Calculated properties

crystal, system, method, remark, free-surface segregation energy from a substitutional site in bulk CoSi2 (negative if bound) (solute on the CoSi2 fracture surface) [eV]
"Mn on an interfacial Si site (coincidence interface, Si-terminated CoSi2(111) / Ta-terminated WC-type TaN(0001))", "one solute atom per 0.86 nm², matched at 7:12 surface cells, rotated by 10.9°, TaN strained by -2.2% and -2.2%", r²SCAN, "not checked against measurements; an idealized interface, with no sites tried inside the TaN; the conductor would break within itself first", -0.72